Simulation summary

Calculations on Al₂GeAs [No. 115] with DFT-r2SCAN yield an energy of formation of -0.18 eV/atom. Calculations on Ag3VSe4 [P-43m] with r2SCAN+rVV10 yield an energy of formation of -0.33 eV/atom. Calculations on BiSn₄PTe₄ [No. 160] with DFT-r2SCAN yield an energy of formation of -0.17 eV/atom. Calculations on ZrTiRu₄Ge₂ [No. 123] with DFT-HSE06 yield an energy of formation of -0.92 eV/atom. Calculations on NbTcSi [No. 189] with DFT-r2SCAN yield an energy of formation of -0.68 eV/atom. With DFT-r2SCAN, we obtain for Rb₂YReN₄ [No. 7] an energy of formation of -0.80 eV/atom. With DFT-r2SCAN, we obtain for FeNi₂ [No. 123] an energy of formation of -0.12 eV/atom. Calculations on MgAs₂Te₂Se₂ [No. 62] with vdW-DF-cx yield an energy of formation of -0.32 eV/atom. With DFT-r2SCAN, we obtain for Ti₈CN₆ [No. 225] an energy of formation of -1.77 eV/atom. As measured, MoO3 (molybdite, Pnma) has a formation enthalpy of -745.2 kJ/mol (298 K). With DFT-r2SCAN, we obtain for MoO3 [P-1] an energy of formation of -2.07 eV/atom. Calculations on AgTaTeO₆ [No. 33] with DFT-r2SCAN yield an energy of formation of -1.70 eV/atom. Calculations on TaSe₂ [No. 166] with rev-vdW-DF2 yield an energy of formation of -0.79 eV/atom. With DFT-r2SCAN, we obtain for Ti₇B₁₀N₂ [No. 187] an energy of formation of -1.26 eV/atom. Calculations on Mn3Al5 [I4/mmm] with DFT-r2SCAN yield an energy of formation of -0.28 eV/atom. With r2SCAN+rVV10, we obtain for HgCdAsI [No. 33] an energy of formation of -0.31 eV/atom. With r2SCAN+rVV10, we obtain for K₄In₃AlP₄ [No. 6] an energy of formation of -0.54 eV/atom. With DFT-r2SCAN, we obtain for NaCa₃B₈C₁₂ [No. 25] an energy of formation of -0.25 eV/atom. With r2SCAN+rVV10, we obtain for CaGa2Si2As2 [R-3m] an energy of formation of -0.55 eV/atom. With DFT-r2SCAN, we obtain for CsPdTe [Pnma] an energy of formation of -0.82 eV/atom. Calculations on double perovskite Ba₂InTaO₆ with DFT-HSE06 yield an energy of formation of -2.77 eV/atom. Calculations on IrV₂O₆ [No. 136] with DFT-r2SCAN yield an energy of formation of -2.06 eV/atom. With rev-vdW-DF2, we obtain for SbTe [P-3m1] an energy of formation of -0.10 eV/atom. Calculations on NpCoC₂ [No. 129] with DFT-r2SCAN yield an energy of formation of -0.14 eV/atom. Calculations on L12 CoNi₃ with DFT-r2SCAN yield an energy of formation of 0.03 eV/atom.